Computed values

1. F at the symmetric tilt GB in hcp Ru with boundary plane (11-23) and tilt axis [1-100], occupying Ru lattice sites, 1.21 solutes per nm²: r2SCAN shortest fluorine-ruthenium distance 2.17 Å, Bader-analysis charge state of the fluorine solute (negative = electrons gained) -0.71 e, grain boundary expansion relative to the clean boundary, measured along the boundary normal -0.01 Å